Calculated properties

r2SCAN run on Li2SrGeO2S2 (space group C2) finished: energy separation between the two highest valence bands = 0.04 eV
r2SCAN run on Rh3Cu5 (space group Cmmm) finished: N(E_F) = 0.84 per eV per atom
r²SCAN+rVV10 run on C5H6O4S3 (space group C2/c) finished: energy separation between the two highest valence bands = 0.36 eV
r2SCAN run on Sc2SiSe (space group P4/mmm) finished: V_zz at the Si nucleus = -0.60 ×10²¹ V/m², Si quadrupolar asymmetry parameter η_Q = 0.00, V_zz at the Se nucleus = -3.27 ×10²¹ V/m², Se quadrupolar asymmetry parameter η_Q = 0.00